Computed values

ScAl7Ti8N16 (#2), (301) surface by r²SCAN → specific surface energy 1.51 J/m^2
Sn3F8 (#14) by r2SCAN+rVV10 → ΔHf -2.62 eV atom⁻¹